First-principles data

| Formula | Space group | Theory | Mass density [g cm⁻³] | Energy above the lowest-energy combination of other phases [meV per atom] | E_coh [eV per atom] | Density of states at the Fermi level [per eV per atom] |
|---|---|---|---|---|---|---|
| Co5Ru | Amm2 | DFT-r2SCAN | 9.72 | 128 | 4.84 | 0.80 |
| Li3ZnAl2 | P21/m | DFT-r2SCAN | 2.58 | 26 | 2.44 | 0.16 |